Relaxed structures from a DFT study of Co on Y's site in Y2O3 (Ia-3)

They can include metastable forms and reference structures, such as a clean host or a free molecule. Learned potentials proposed many of the starting structures, and made any amorphous part.

A periodic cell (CoO96Y63, net moment 4 μB), relaxed in HSE06:
160
Lattice="0 -10.5872 -10.5872 10.5872 0 10.5872 -10.5872 -10.5872 0" pbc="T T T"
O -1.603 -11.865 -9.432
O -4.136 -14.274 -9.313
O -6.565 -17.037 -8.978
Y -7.941 -18.527 -7.94
Y -4.947 -15.875 -7.936
Y -2.647 -13.234 -7.94
Y -0.347 -10.592 -7.944
O -6.563 -14.702 -6.9
O -4.041 -11.723 -6.906
O 1.271 -9.43 -6.901
O -6.45 -19.567 -6.561
O -4.129 -17.482 -6.56
O -1.158 -12.193 -6.567
O -8.977 -17.148 -6.451
O -1.6 -9.316 -6.458
O -3.691 -14.603 -6.447
Y -5.297 -13.211 -5.649
Y 0.003 -7.94 -5.641
Y -2.636 -16.229 -5.295
Y -7.936 -15.528 -5.292
Y -2.651 -10.928 -5.302
Y 2.648 -10.238 -5.293
Y 0.003 -13.244 -4.953
Y -5.292 -18.523 -4.941
O -3.704 -9.304 -4.155
O -3.689 -19.902 -4.136
O -6.901 -17.146 -4.123
O -1.603 -14.61 -4.137
O 1.605 -11.86 -4.14
O -1.149 -17.484 -4.036
O -6.449 -14.269 -4.022
O -4.135 -12.184 -4.029
O 1.163 -8.976 -4.025
O -1.153 -6.9 -4.014
O -4.021 -17.035 -3.688
O -9.313 -14.729 -3.683
O 1.275 -14.732 -3.698
O -1.271 -11.746 -3.695
O 4.022 -9.421 -3.685
Y -0.346 -15.884 -2.651
Y -4.957 -10.579 -2.667
Y 0.346 -10.591 -2.653
Y -2.647 -18.527 -2.646
Y -5.642 -15.878 -2.637
Y -7.941 -13.234 -2.646
Y -2.648 -13.231 -2.65
Y 2.646 -13.234 -2.646
Y 5.639 -10.584 -2.641
Y -2.647 -7.94 -2.646
Y 2.648 -7.939 -2.641
Y -0.337 -5.301 -2.625
O -1.273 -20.02 -1.605
O 1.27 -17.046 -1.608
O -4.025 -14.718 -1.604
O -6.569 -11.739 -1.61
O 4.018 -11.735 -1.595
O -1.261 -9.426 -1.597
O 1.273 -6.458 -1.538
O -1.164 -14.279 -1.271
O -9.432 -12.198 -1.27
O 1.154 -12.19 -1.27
O -4.142 -8.981 -1.278
O 6.442 -8.983 -1.256
O -1.159 -3.696 -1.264
O -1.605 -17.153 -1.157
O 3.688 -14.608 -1.153
O -3.696 -11.851 -1.17
O 6.896 -11.858 -1.156
O 1.603 -9.324 -1.176
O 4.143 -6.905 -1.248
O -6.899 -14.624 -1.141
O -1.59 -6.576 -1.137
Y -0.002 -18.532 -0.351
Y -5.295 -13.234 -0.347
Y 5.29 -13.224 -0.339
Y 0.027 -7.973 -0.317
Y 2.645 -16.23 0
Y -2.656 -15.538 0.003
Y -7.945 -10.94 -0.001
Y 2.63 -10.911 0.019
Y -2.655 -10.241 -0.004
Y 7.929 -10.239 0.002
Y -2.643 -4.952 0.009
Y 2.689 -5.696 0.054
Y -0.005 -13.235 0.344
Y -5.297 -7.941 0.349
Y 5.254 -7.956 0.399
Y 0.002 -2.669 0.356
O 1.608 -14.61 1.162
O -1.608 -11.853 1.154
O -6.904 -9.319 1.159
O 3.594 -9.269 1.226
O -3.694 -6.564 1.165
O 6.877 -6.565 1.163
O 1.611 -4.074 1.164
O 1.156 -17.488 1.269
O -4.147 -14.283 1.275
O -6.458 -12.195 1.269
O 4.134 -12.155 1.275
O -1.176 -8.976 1.267
O 9.422 -8.986 1.267
O 1.322 -7.083 1.384
O -1.273 -14.725 1.605
O 1.262 -11.758 1.602
O -4.029 -9.428 1.605
O 6.539 -9.428 1.617
O -1.254 -4.158 1.613
O 1.269 -1.179 1.607
O 3.993 -6.529 1.701
Y 0.35 -15.879 2.647
Y -2.647 -13.234 2.647
Y 2.642 -13.225 2.646
Y -5.644 -10.589 2.647
Y -0.33 -10.565 2.632
Y 4.883 -10.532 2.648
Co 2.646 -7.94 2.647
Y 7.944 -7.938 2.645
Y 0.41 -5.348 2.647
Y 2.651 -2.655 2.649
Y -2.651 -7.942 2.65
Y 5.622 -5.315 2.663
O 1.3 -9.351 3.593
O -4.022 -11.743 3.689
O -1.246 -6.453 3.677
O 9.322 -6.452 3.69
O 4.031 -4.122 3.692
O 3.971 -8.798 3.911
O 1.164 -14.273 4.026
O -1.148 -12.185 4.02
O 6.469 -6.904 4.027
O 1.159 -3.725 4.019
O 3.682 -11.806 4.13
O -1.584 -9.315 4.131
O 1.699 -6.611 4.069
O 6.9 -4.027 4.141
O 3.684 -1.27 4.132
Y 0.039 -7.925 4.896
Y 5.298 -2.645 4.95
Y 2.604 -10.184 5.24
Y -2.638 -10.929 5.292
Y 7.948 -5.64 5.299
Y 2.663 -4.97 5.276
Y 0 -13.233 5.642
Y 5.266 -7.908 5.612
O 1.604 -11.844 6.436
O 1.15 -8.975 6.543
O 3.69 -6.556 6.471
O 8.989 -4.029 6.464
O 4.139 -3.69 6.565
O 6.457 -1.601 6.566
O 4.019 -9.422 6.833
O -1.27 -11.749 6.899
O 6.554 -6.454 6.892
Y 0.348 -10.589 7.932
Y 2.645 -7.942 7.935
Y 4.947 -5.289 7.948
Y 7.941 -2.649 7.944
O 6.563 -4.134 8.99
O 4.13 -6.904 9.32
O 1.607 -9.322 9.418

A periodic cell (CoO96Y63, charge -1, net moment 3 μB), relaxed in HSE06:
160
Lattice="0 -10.5872 -10.5872 10.5872 0 10.5872 -10.5872 -10.5872 0" pbc="T T T"
O -1.605 -11.857 -9.419
O -4.135 -14.273 -9.317
O -6.564 -17.04 -8.98
Y -7.941 -18.533 -7.936
Y -4.944 -15.882 -7.942
Y -2.642 -13.23 -7.939
Y -0.323 -10.609 -7.937
O -6.564 -14.723 -6.902
O -4.03 -11.746 -6.896
O 1.262 -9.412 -6.892
O -6.462 -19.57 -6.563
O -4.136 -17.485 -6.565
O -1.175 -12.186 -6.556
O -8.985 -17.145 -6.452
O -3.692 -14.612 -6.452
O -1.609 -9.312 -6.444
Y -5.293 -13.234 -5.641
Y -0.003 -7.94 -5.636
Y -2.639 -16.228 -5.299
Y -7.941 -15.533 -5.293
Y -2.648 -10.931 -5.29
Y 2.643 -10.264 -5.315
Y -5.299 -18.536 -4.952
Y 0.021 -13.23 -4.97
O -3.689 -19.907 -4.139
O -6.9 -17.152 -4.139
O -1.602 -14.608 -4.141
O 1.599 -11.85 -4.118
O -3.694 -9.314 -4.129
O -1.155 -17.486 -4.026
O -6.452 -14.278 -4.03
O -4.14 -12.193 -4.022
O 1.15 -8.978 -4.018
O -1.165 -6.893 -4.02
O -4.021 -17.045 -3.693
O -9.318 -14.722 -3.692
O 1.27 -14.713 -3.689
O -1.275 -11.738 -3.684
O 4.021 -9.435 -3.692
Y -0.341 -15.876 -2.655
Y 2.643 -13.233 -2.652
Y 5.64 -10.593 -2.654
Y -2.644 -18.531 -2.649
Y -5.637 -15.884 -2.647
Y -7.937 -13.235 -2.641
Y -2.647 -13.234 -2.646
Y -4.953 -10.592 -2.638
Y 0.343 -10.585 -2.646
Y -2.65 -7.937 -2.643
Y 2.646 -7.941 -2.646
Y -0.347 -5.288 -2.639
O -1.267 -20.02 -1.604
O 1.271 -17.039 -1.604
O -4.019 -14.73 -1.608
O -6.564 -11.755 -1.604
O 4.024 -11.746 -1.601
O -1.273 -9.423 -1.599
O 1.272 -6.446 -1.601
O -1.155 -14.275 -1.271
O -9.427 -12.205 -1.264
O 1.158 -12.19 -1.263
O -4.14 -8.982 -1.267
O 6.458 -8.988 -1.273
O 4.143 -6.903 -1.275
O -1.154 -3.687 -1.261
O -1.6 -17.154 -1.164
O -6.893 -14.618 -1.175
O 3.686 -14.611 -1.159
O -3.692 -11.86 -1.152
O 6.898 -11.859 -1.158
O 1.605 -9.316 -1.154
O -1.605 -6.561 -1.154
Y 5.294 -13.237 -0.35
Y 0.005 -18.535 -0.346
Y -5.316 -13.238 -0.323
Y 0.004 -7.932 -0.341
Y 2.649 -16.231 0
Y -2.647 -15.538 -0.002
Y 2.647 -10.935 0
Y -2.655 -10.24 0.006
Y 7.948 -10.246 0.005
Y 2.65 -5.617 0.022
Y -2.635 -4.937 0.005
Y -7.949 -10.985 0.054
Y -0.001 -13.234 0.348
Y 5.296 -7.941 0.344
Y -5.299 -7.952 0.357
Y 0.053 -2.655 0.398
O 1.608 -14.61 1.159
O -1.602 -11.856 1.159
O -6.912 -9.322 1.161
O 3.691 -9.324 1.159
O -3.689 -6.563 1.159
O 6.902 -6.569 1.151
O 1.634 -4.02 1.175
O 1.158 -17.482 1.27
O -4.119 -14.282 1.263
O -6.468 -12.221 1.274
O 4.135 -12.196 1.271
O -1.159 -8.983 1.272
O 9.435 -8.986 1.273
O 1.168 -6.898 1.271
O -1.264 -14.722 1.603
O 1.27 -11.745 1.609
O -4.033 -9.434 1.607
O 6.565 -9.433 1.606
O 4.03 -6.469 1.599
O -1.265 -4.133 1.618
O 1.275 -1.176 1.636
Y 0.348 -15.881 2.647
Y -2.653 -13.238 2.647
Y 2.646 -13.234 2.647
Y -5.691 -10.641 2.639
Y -0.351 -10.586 2.65
Y 4.945 -10.587 2.647
Y -2.647 -7.94 2.647
Y 2.647 -7.935 2.643
Y 7.94 -7.94 2.647
Y 5.616 -5.272 2.644
Co 2.645 -2.645 2.648
Y 0.397 -5.24 2.656
O -4.029 -11.748 3.676
O 1.269 -9.428 3.687
O -1.262 -6.447 3.687
O 9.315 -6.448 3.688
O 4.019 -4.119 3.659
O 1.158 -14.272 4.024
O -1.16 -12.195 4.024
O 4.135 -8.986 4.025
O 6.445 -6.895 4.022
O 1.175 -3.659 4.02
O 3.684 -11.858 4.136
O -1.605 -9.318 4.136
O 1.618 -6.559 4.133
O 6.898 -4.023 4.126
O 3.658 -1.275 4.118
Y 0.004 -7.929 4.937
Y 5.239 -2.639 4.896
Y 2.655 -4.896 5.24
Y -2.659 -10.944 5.29
Y 2.644 -10.237 5.295
Y 7.932 -5.635 5.289
Y -0.001 -13.232 5.644
Y 5.287 -7.933 5.641
O 3.686 -6.555 6.447
O 1.607 -11.857 6.454
O 8.983 -4.022 6.453
O 1.158 -8.982 6.563
O 4.132 -3.675 6.559
O 6.446 -1.607 6.555
O -1.27 -11.745 6.899
O 4.022 -9.429 6.898
O 6.56 -6.448 6.899
Y 2.646 -7.941 7.941
Y 4.936 -5.289 7.929
Y 7.94 -2.647 7.941
Y 0.356 -10.592 7.953
O 6.562 -4.135 8.983
O 4.135 -6.898 9.318
O 1.607 -9.326 9.435

A periodic cell (CoO96Y63, charge -2, net moment 2 μB), relaxed in HSE06:
160
Lattice="0 -10.5872 -10.5872 10.5872 0 10.5872 -10.5872 -10.5872 0" pbc="T T T"
O -1.615 -11.855 -9.428
O -4.14 -14.265 -9.312
O -6.567 -17.036 -8.977
Y -7.924 -18.535 -7.95
Y -4.944 -15.893 -7.942
Y -2.648 -13.234 -7.937
Y -0.35 -10.585 -7.937
O -6.563 -14.718 -6.899
O -4.02 -11.742 -6.899
O 1.274 -9.429 -6.914
O -6.441 -19.577 -6.58
O -4.13 -17.475 -6.566
O -1.153 -12.197 -6.569
O -8.979 -17.146 -6.459
O -3.686 -14.607 -6.452
O -1.595 -9.319 -6.451
Y -5.287 -13.229 -5.637
Y 0.003 -7.932 -5.633
Y -2.643 -16.233 -5.302
Y -7.941 -15.53 -5.296
Y -2.642 -10.935 -5.279
Y 2.666 -10.242 -5.314
Y -5.285 -18.529 -4.965
Y -0.002 -13.24 -4.945
O 1.626 -11.871 -4.163
O -3.686 -9.322 -4.161
O -3.689 -19.905 -4.125
O -6.886 -17.144 -4.146
O -1.603 -14.617 -4.132
O 1.207 -8.973 -4.06
O -1.16 -17.495 -4.021
O -6.451 -14.269 -4.028
O -4.117 -12.2 -4.029
O -1.154 -6.858 -4.049
O -4.021 -17.042 -3.686
O -9.318 -14.714 -3.695
O 1.267 -14.729 -3.683
O -1.251 -11.759 -3.704
O 4.038 -9.43 -3.698
Y -2.65 -18.528 -2.65
Y 0.355 -10.56 -2.658
Y 2.649 -7.937 -2.651
Y -5.633 -15.867 -2.641
Y -0.355 -15.882 -2.646
Y -7.931 -13.231 -2.642
Y -2.637 -13.206 -2.623
Y 2.64 -13.232 -2.648
Y -4.919 -10.562 -2.605
Y 5.64 -10.585 -2.648
Y -2.652 -7.969 -2.594
Y -0.35 -5.301 -2.649
O -1.104 -9.245 -1.846
O -1.273 -20.018 -1.605
O 1.259 -17.044 -1.604
O -4.015 -14.723 -1.604
O -6.57 -11.732 -1.6
O 4.028 -11.749 -1.608
O 1.281 -6.443 -1.625
O -4.292 -8.864 -1.391
O -1.155 -14.286 -1.267
O -9.435 -12.193 -1.272
O 1.165 -12.197 -1.273
O 6.453 -8.983 -1.266
O 4.15 -6.894 -1.273
O -1.163 -3.672 -1.271
O -1.611 -17.157 -1.157
O -6.894 -14.601 -1.168
O 3.683 -14.6 -1.151
O -3.689 -11.874 -1.176
O 6.899 -11.854 -1.151
O 1.66 -9.323 -1.163
O -1.614 -6.523 -1.152
Y -0.046 -7.983 -0.368
Y -0.001 -18.526 -0.349
Y -5.263 -13.189 -0.315
Y 5.29 -13.233 -0.347
Y 2.646 -16.226 0.004
Y -2.652 -15.537 0.005
Y -7.946 -10.943 0.003
Y 2.644 -10.938 -0.006
Y 7.939 -10.238 0.001
Y 2.646 -5.639 -0.008
Y -2.648 -4.939 -0.002
Y -0.029 -13.202 0.347
Y -5.252 -7.971 0.327
Y -0.005 -2.646 0.348
Co -3.196 -10.77 0.416
Y 5.291 -7.94 0.351
O -6.9 -9.33 1.144
O 1.596 -4.016 1.15
O 1.596 -14.602 1.163
O -1.595 -11.86 1.169
O 3.697 -9.326 1.16
O 6.907 -6.581 1.159
O -3.69 -6.546 1.151
O 1.154 -17.485 1.268
O -4.158 -14.327 1.268
O -6.526 -12.232 1.27
O 4.138 -12.195 1.273
O 9.428 -8.984 1.267
O 1.206 -6.861 1.251
O -0.967 -8.826 1.412
O -1.285 -14.716 1.603
O 1.276 -11.737 1.604
O -4.027 -9.407 1.649
O 6.565 -9.435 1.607
O 4.033 -6.464 1.603
O -1.272 -4.131 1.605
O 1.248 -1.161 1.609
Y 0.337 -15.87 2.639
Y -2.7 -13.167 2.592
Y 2.639 -13.229 2.644
Y -5.608 -10.63 2.592
Y -0.376 -10.56 2.598
Y -2.607 -7.963 2.581
Y 2.626 -7.95 2.629
Y 0.347 -5.314 2.631
Y 4.944 -10.584 2.652
Y 7.942 -7.943 2.654
Y 5.638 -5.303 2.655
Y 2.628 -2.655 2.656
O -4.048 -11.748 3.748
O 1.275 -9.439 3.702
O 9.318 -6.456 3.673
O -1.262 -6.437 3.703
O 4.009 -4.151 3.694
O 1.157 -14.272 4.022
O -1.187 -12.194 4.027
O 4.138 -8.979 4.02
O 6.457 -6.913 4.021
O 1.144 -3.712 4.026
O 3.691 -11.856 4.137
O 1.606 -6.575 4.129
O 6.879 -4.023 4.13
O 3.687 -1.287 4.125
O -1.623 -9.32 4.154
Y -0.01 -7.954 4.933
Y 5.288 -2.657 4.955
Y -2.649 -10.937 5.291
Y 2.647 -10.235 5.294
Y 7.938 -5.633 5.294
Y 2.638 -4.96 5.296
Y -0.013 -13.225 5.629
Y 5.303 -7.946 5.653
O 1.6 -11.853 6.451
O 3.677 -6.57 6.46
O 8.976 -4.007 6.452
O 1.154 -8.978 6.569
O 4.125 -3.7 6.569
O 6.441 -1.612 6.583
O -1.272 -11.742 6.907
O 4.017 -9.433 6.892
O 6.549 -6.421 6.87
Y 0.348 -10.586 7.937
Y 4.944 -5.303 7.944
Y 7.938 -2.646 7.941
Y 2.66 -7.948 7.952
O 6.556 -4.128 8.985
O 4.101 -6.867 9.33
O 1.595 -9.32 9.432

A periodic cell (CoO96Y63, net moment 4 μB), relaxed in DD-r2SCAN (26.7% exact exchange):
160
Lattice="0 -10.5661 -10.5661 10.5661 0 10.5661 -10.5661 -10.5661 0" pbc="T T T"
O -1.601 -11.842 -9.414
O -4.129 -14.246 -9.294
O -6.552 -17.003 -8.96
Y -7.925 -18.491 -7.924
Y -4.939 -15.845 -7.92
Y -2.642 -13.208 -7.924
Y -0.345 -10.571 -7.928
O -6.55 -14.673 -6.886
O -4.034 -11.699 -6.892
O 1.268 -9.412 -6.888
O -1.156 -12.17 -6.554
O -6.438 -19.528 -6.548
O -4.121 -17.448 -6.546
O -8.959 -17.114 -6.438
O -3.684 -14.574 -6.434
O -1.598 -9.298 -6.445
Y -5.287 -13.185 -5.635
Y 0.002 -7.924 -5.628
Y -2.631 -16.195 -5.284
Y -7.92 -15.499 -5.281
Y -2.646 -10.905 -5.291
Y 2.643 -10.22 -5.282
Y -5.282 -18.486 -4.933
Y 0.003 -13.218 -4.945
O -3.682 -19.862 -4.127
O -6.888 -17.112 -4.115
O -1.6 -14.581 -4.128
O 1.602 -11.837 -4.132
O -3.697 -9.286 -4.148
O -1.146 -17.451 -4.029
O -6.436 -14.241 -4.014
O -4.127 -12.161 -4.021
O 1.161 -8.958 -4.017
O -1.151 -6.887 -4.006
O -4.013 -17.001 -3.68
O -9.295 -14.7 -3.675
O 1.273 -14.704 -3.691
O -1.268 -11.723 -3.688
O 4.014 -9.402 -3.677
Y -4.95 -10.559 -2.662
Y -2.642 -18.491 -2.641
Y -0.344 -15.853 -2.645
Y -5.629 -15.847 -2.631
Y -7.925 -13.208 -2.641
Y -2.643 -13.205 -2.644
Y 2.641 -13.208 -2.641
Y 0.343 -10.57 -2.647
Y 5.626 -10.563 -2.636
Y -2.642 -7.925 -2.641
Y 2.642 -7.922 -2.635
Y -0.334 -5.291 -2.62
O -1.271 -19.981 -1.602
O 1.267 -17.013 -1.605
O -4.017 -14.689 -1.601
O -6.556 -11.716 -1.607
O 4.009 -11.711 -1.591
O -1.259 -9.408 -1.594
O 1.271 -6.444 -1.534
O -1.162 -14.251 -1.268
O -9.415 -12.175 -1.268
O 1.152 -12.166 -1.266
O -4.134 -8.963 -1.275
O 6.427 -8.965 -1.253
O -1.157 -3.689 -1.261
O -1.603 -17.119 -1.154
O 3.68 -14.579 -1.15
O -3.689 -11.828 -1.167
O 6.882 -11.834 -1.154
O 1.6 -9.305 -1.174
O 4.134 -6.892 -1.244
O -6.886 -14.596 -1.137
O -1.587 -6.564 -1.134
Y -0.002 -18.495 -0.349
Y -5.285 -13.208 -0.344
Y 5.279 -13.197 -0.336
Y 0.028 -7.956 -0.312
Y 2.639 -16.196 0
Y -2.652 -15.51 0.003
Y -7.93 -10.916 -0.001
Y 2.624 -10.885 0.021
Y -2.649 -10.222 -0.004
Y 7.912 -10.221 0.002
Y -2.639 -4.944 0.009
Y 2.683 -5.685 0.057
Y -0.005 -13.21 0.342
Y -5.287 -7.925 0.347
Y 5.24 -7.942 0.398
Y 0.002 -2.664 0.353
O 1.605 -14.582 1.16
O -1.604 -11.829 1.152
O -6.891 -9.301 1.156
O 3.576 -9.246 1.234
O -3.687 -6.551 1.163
O 6.859 -6.554 1.16
O 1.608 -4.066 1.161
O 1.153 -17.454 1.266
O -4.14 -14.255 1.273
O -6.446 -12.171 1.267
O 4.126 -12.13 1.274
O -1.175 -8.958 1.265
O 9.402 -8.968 1.264
O 1.322 -7.074 1.382
O -1.271 -14.696 1.602
O 1.26 -11.736 1.6
O -4.022 -9.409 1.603
O 6.524 -9.41 1.615
O -1.251 -4.151 1.61
O 1.265 -1.177 1.604
O 3.977 -6.525 1.71
Y 0.347 -15.847 2.642
Y -2.642 -13.208 2.642
Y 2.638 -13.199 2.64
Y -5.631 -10.568 2.642
Y -0.325 -10.543 2.626
Y 4.874 -10.51 2.646
Y -2.646 -7.927 2.646
Co 2.641 -7.925 2.642
Y 7.927 -7.922 2.639
Y 0.408 -5.34 2.638
Y 2.644 -2.65 2.644
Y 5.606 -5.307 2.658
O 1.304 -9.324 3.575
O -4.014 -11.719 3.682
O -1.242 -6.44 3.67
O 9.303 -6.44 3.682
O 4.022 -4.114 3.684
O 3.96 -8.776 3.903
O 1.162 -14.245 4.018
O -1.145 -12.16 4.011
O 6.456 -6.891 4.019
O 1.155 -3.72 4.011
O 3.673 -11.783 4.123
O -1.577 -9.296 4.125
O 1.706 -6.603 4.051
O 6.886 -4.02 4.132
O 3.676 -1.268 4.124
Y 0.042 -7.907 4.886
Y 5.287 -2.64 4.942
Y 2.598 -10.164 5.227
Y -2.632 -10.905 5.281
Y 7.931 -5.627 5.288
Y 2.658 -4.964 5.263
Y 0 -13.208 5.628
Y 5.254 -7.894 5.596
O 1.602 -11.82 6.422
O 1.147 -8.957 6.528
O 3.681 -6.544 6.458
O 8.97 -4.022 6.451
O 4.13 -3.684 6.55
O 6.444 -1.599 6.552
O 4.01 -9.406 6.819
O -1.267 -11.727 6.885
O 6.541 -6.442 6.878
Y 0.345 -10.568 7.915
Y 2.64 -7.927 7.919
Y 4.938 -5.28 7.932
Y 7.924 -2.644 7.928
O 6.549 -4.126 8.972
O 4.121 -6.891 9.301
O 1.603 -9.304 9.399

A periodic cell (CoO96Y63, charge -1, net moment 3 μB), relaxed in DD-r2SCAN (26.7% exact exchange):
160
Lattice="0 -10.5661 -10.5661 10.5661 0 10.5661 -10.5661 -10.5661 0" pbc="T T T"
O -1.601 -11.834 -9.401
O -4.127 -14.245 -9.299
O -6.551 -17.006 -8.962
Y -7.926 -18.496 -7.921
Y -4.936 -15.85 -7.927
Y -2.637 -13.204 -7.924
Y -0.32 -10.589 -7.92
O -6.551 -14.693 -6.889
O -4.023 -11.722 -6.883
O 1.259 -9.393 -6.879
O -6.449 -19.532 -6.551
O -4.127 -17.45 -6.552
O -1.174 -12.162 -6.543
O -8.967 -17.11 -6.439
O -3.685 -14.583 -6.439
O -1.606 -9.294 -6.432
Y -5.283 -13.208 -5.628
Y -0.003 -7.924 -5.624
Y -2.634 -16.193 -5.289
Y -7.925 -15.504 -5.282
Y -2.643 -10.907 -5.28
Y 2.637 -10.247 -5.305
Y 0.022 -13.203 -4.964
Y -5.288 -18.499 -4.945
O -3.682 -19.868 -4.131
O -6.886 -17.118 -4.131
O -1.599 -14.579 -4.133
O 1.595 -11.826 -4.109
O -3.687 -9.296 -4.121
O -1.153 -17.451 -4.019
O -6.44 -14.249 -4.022
O -4.132 -12.169 -4.014
O 1.148 -8.96 -4.011
O -1.163 -6.879 -4.012
O -4.013 -17.011 -3.687
O -9.3 -14.693 -3.684
O 1.268 -14.684 -3.683
O -1.273 -11.715 -3.677
O 4.013 -9.416 -3.685
Y -0.339 -15.844 -2.65
Y -2.639 -18.494 -2.645
Y -5.625 -15.852 -2.642
Y -7.922 -13.208 -2.636
Y -2.642 -13.208 -2.641
Y 2.638 -13.207 -2.647
Y -4.946 -10.571 -2.633
Y 0.34 -10.563 -2.641
Y 5.627 -10.572 -2.649
Y -2.645 -7.921 -2.638
Y 2.641 -7.925 -2.641
Y -0.345 -5.277 -2.634
O -1.265 -19.98 -1.602
O 1.269 -17.005 -1.601
O -4.012 -14.7 -1.606
O -6.552 -11.731 -1.6
O 4.016 -11.722 -1.598
O -1.271 -9.404 -1.596
O 1.269 -6.433 -1.598
O -1.152 -14.247 -1.269
O -9.409 -12.181 -1.262
O 1.156 -12.166 -1.261
O -4.131 -8.964 -1.264
O 6.445 -8.97 -1.27
O 4.134 -6.889 -1.272
O -1.151 -3.678 -1.258
O -1.597 -17.12 -1.162
O -6.88 -14.589 -1.173
O 3.678 -14.582 -1.157
O 6.884 -11.835 -1.156
O 1.602 -9.297 -1.152
O -1.602 -6.548 -1.152
O -3.686 -11.836 -1.15
Y 0.005 -18.498 -0.344
Y -5.306 -13.212 -0.319
Y 5.284 -13.21 -0.348
Y 0.004 -7.916 -0.338
Y 2.643 -16.197 -0.001
Y -2.641 -15.508 -0.003
Y 2.641 -10.911 0
Y -2.65 -10.222 0.006
Y 7.933 -10.228 0.005
Y 2.645 -5.602 0.023
Y -2.63 -4.929 0.005
Y -7.934 -10.962 0.055
Y -0.001 -13.207 0.346
Y 5.285 -7.925 0.341
Y -5.289 -7.937 0.354
Y 0.054 -2.651 0.396
O 6.888 -6.555 1.149
O 1.605 -14.581 1.156
O -1.599 -11.833 1.156
O -6.899 -9.304 1.158
O 3.683 -9.305 1.156
O -3.682 -6.55 1.156
O 1.635 -4.009 1.176
O 1.156 -17.448 1.267
O -4.11 -14.253 1.26
O -6.46 -12.202 1.275
O 4.126 -12.172 1.268
O -1.157 -8.965 1.269
O 9.416 -8.968 1.27
O 1.165 -6.884 1.268
O -1.262 -14.693 1.6
O 1.267 -11.722 1.606
O -4.026 -9.416 1.605
O 6.552 -9.414 1.603
O 4.023 -6.457 1.596
O -1.263 -4.125 1.615
O 1.274 -1.177 1.637
Y 0.345 -15.85 2.642
Y -2.648 -13.211 2.641
Y 2.641 -13.208 2.642
Y -5.68 -10.62 2.632
Y -0.348 -10.565 2.644
Y 4.937 -10.566 2.642
Y -2.642 -7.925 2.642
Y 2.642 -7.919 2.638
Y 7.924 -7.925 2.642
Y 5.602 -5.26 2.638
Co 2.64 -2.641 2.642
Y 0.395 -5.229 2.651
O 4.008 -4.106 3.647
O -4.022 -11.724 3.668
O 1.267 -9.409 3.679
O -1.258 -6.433 3.679
O 9.296 -6.435 3.681
O 1.155 -14.243 4.015
O -1.158 -12.17 4.016
O 4.126 -8.968 4.017
O 6.432 -6.881 4.013
O 1.176 -3.647 4.008
O 3.677 -11.834 4.127
O -1.602 -9.299 4.128
O 1.615 -6.545 4.125
O 6.883 -4.015 4.118
O 3.646 -1.275 4.107
Y 0.005 -7.913 4.929
Y 5.228 -2.632 4.887
Y 2.65 -4.887 5.229
Y -2.654 -10.92 5.278
Y 2.639 -10.218 5.284
Y 7.916 -5.621 5.278
Y -0.002 -13.205 5.631
Y 5.277 -7.917 5.627
O 1.604 -11.833 6.44
O 3.678 -6.541 6.433
O 8.964 -4.014 6.44
O 4.125 -3.668 6.545
O 6.433 -1.605 6.541
O 1.155 -8.964 6.55
O -1.267 -11.722 6.885
O 4.013 -9.41 6.884
O 6.547 -6.435 6.885
Y 0.353 -10.571 7.937
Y 2.641 -7.925 7.925
Y 4.929 -5.278 7.913
Y 7.924 -2.641 7.925
O 6.549 -4.127 8.965
O 4.127 -6.885 9.299
O 1.604 -9.308 9.416
